With r²SCAN, we obtain for GaV4ZnC2 (space group P-6m2) (lattice fixed to that of MgV4GaC2) a mean distance to the closest neighbouring atom of 2.216 angstrom and a mean Zn-site bond distance (CN = 12) of 2.891 angstrom.
Calculations on CuAuRb2Se2 (space group C2/m) ([100] axis strained by +2%, remaining dimensions unchanged) with r²SCAN yield a mean distance to the closest neighbouring atom of 2.741 angstrom, a distance from gold to the closest atom in its first coordination shell of 2.469 angstrom and a longest Au bond length in the first coordination shell of 2.631 angstrom.
With r²SCAN, we obtain for Ni5Mn (space group Cmmm) (+3.38% shear deformation between [100] and [010]) a mean distance to the closest neighbouring atom of 2.435 angstrom, a distance from manganese to the closest atom in its first coordination shell of 2.460 angstrom and a longest Mn bond length in the first coordination shell of 2.545 angstrom.
Calculations on Ga2InBP4 (space group R3m) (lattice fixed to that of InGa2BAs4) with r²SCAN yield a mean distance to the closest neighbouring atom of 2.325 angstrom and a mean first-shell distance ⟨R⟩ for the P site of 2.403 angstrom.
Calculations on MnCoO3 (space group R3) (lattice fixed to that of CoNbO3) with PBEsol yield a mean distance to the closest neighbouring atom of 1.981 angstrom and a mean Mn-site bond distance (CN = 6) of 1.984 angstrom.
Calculations on CuZrY4 (space group P4/mmm) (lattice fixed to that of Sc4ZrCu) with r²SCAN yield a mean distance to the closest neighbouring atom of 2.989 angstrom and a mean first-shell distance ⟨R⟩ for the Y site of 3.155 angstrom.
Calculations on ordered Na0.5Li0.5InSe2 (space group I-4) (lattice fixed to that of NaLiGa2Se4) with r²SCAN yield a mean distance to the closest neighbouring atom of 2.516 angstrom and a mean In-site bond distance (CN = 4) of 2.545 angstrom.
Calculations on beta-silicon nitride (+2.25% shear deformation between [0001] and [11-20]) with HSE06 yield a mean distance to the closest neighbouring atom of 1.730 angstrom, a distance from silicon to the closest atom in its first coordination shell of 1.728 angstrom and a longest Si bond length in the first coordination shell of 1.737 angstrom.